First-principles data

gallium monoarsenide, vacancy–Sn complex (V_Ga–Sn_Ga), charge -1, spin 1/2, about C1 symmetry, nucleus: Sn with 4 As at 2.58 to 2.61 Å, part of the defect, 4.6 Å from the atom with the most spin
functional: HSE06 hybrid DFT
remark: probably depends on the cell's size; sensitive to the k-mesh; rough, as it's sensitive to the k-mesh; the isotropic part lacks core polarization
A(¹¹⁹Sn) principal value (smallest in magnitude): 9.47 MHz
intermediate-magnitude principal component of the tin-119 hyperfine interaction: 11.8 MHz
tin-119 hyperfine tensor eigenvalue with the largest absolute value: 12.2 MHz